Computed values

r2SCAN+rVV10 run on Fm-3m BaTe(100) on I4/mmm Ca4As2O(001) finished: interfacial work of separation = 0.45 J m⁻², shortest interfacial contact distance = 3.29 Å, interface dipole potential step ΔV = -0.06 eV
r2SCAN+rVV10 run on half-Heusler LiAlGe(110)/trigonal SrMg2Bi2(0001) finished: interfacial work of separation = 0.87 J m⁻², shortest interfacial contact distance = 2.61 Å, interface dipole potential step ΔV = 0.26 eV